Calculated properties

Calculations on InGaAlAs3 [Cm] with PBE yield a mean distance from the As site to its 4 nearest neighbours of 2.552 Å.